Computed values

- α-cristobalite SiO2(101) with a surface Si-H density of 4.9 nm⁻², MoCl5 adsorbed, at a gas pressure of 10 Pa, in a 1.63 nm² simulation cell: transition-state theory on rev-vdW-DF2//r²SCAN+rVV10 (remark: not checked against measurements) base-10 logarithm of the equilibrium fractional coverage of the intact adsorbate at 250 °C, without reactions -9.8